Simulation summary

Crystal; System; Method; Remark; Binding energy offset of the hafnium 4f7/2 photoemission peak from the substrate's own peak [eV]; Initial-state term of ΔEB(Hf 4f7/2) relative to the substrate line [eV]; Final-state contribution to the Hf 4f7/2 core-level shift relative to the substrate peak [eV]
aminated monoclinic HfO2(001), with 3.8 bridging NH2 and 3.8 bridging OH per nm²; "surface Hf atom (bonded to 6 O and N; 1.6 Å below the surface's top heavy atom; one of 4 alike)"; r2SCAN ΔSCF on r2SCAN+rVV10 geometries; "its lab check passed, but had no case like this; the surface is metastable, as it has a lower form; less sure for a transition metal in a compound"; 0.01; -0.13; 0.14